Computed values

[SevenNet-0 (machine-learned potential)] Ba₃O₉SnTi₂ [Pmm2] (remark: without LO-TO splitting): highest zone-center phonon = 673 cm-1